Calculated properties

r²SCAN on r²SCAN+rVV10 geometries predicts that a surface Rh atom (bonded to 9 Rh, and to 2 O of the adsorbate; 0.1 Å above the adsorbate-free surface's top heavy atom; one of 2 alike) beside intact adsorbed RuO4 on adsorbate-free Rh (111) facet (1.01 nm⁻² coverage) (remark: partly dissociated, with a bond stretched by over 18%; at best metastable, as a reacted form is lower) has a Bader atomic charge q(Rh) in the electronic ground state of 0.34 e and a final-state Bader charge of Rh, including the core-hole charge of 0.18 e.